Zr diffusion along the coincidence interface of Ir(111) with O-terminated α-quartz SiO₂(0001), 13:4 lattice match, 13.9° rotation, strains of -0.4% and -0.4% in SiO₂ by RPBE (remark: the same calculation in r2SCAN missed its lab check; an idealized interface; metastable, as the host can rebuild around the defect; the defect probably lies lower away from the interface; may depend on the cell's width) -> diffusion barrier of the Zr interstitial or interstitialcy along [1̄01] 1.42 eV, diffusion barrier of the Zr interstitial or interstitialcy along [12̄1] 1.42 eV